SrCuSeF (space group P4/nmm, No. 129) by PET-OMAD-S (machine-learned potential) (remark: without LO-TO splitting) → ω_max(Γ) 296 cm-1
LuMoO4Cl (space group P-1, No. 2), +2% biaxial strain in the (001) plane, other dimensions held by PBEsol (remark: without LO-TO splitting) → ω_max(Γ) 931 cm-1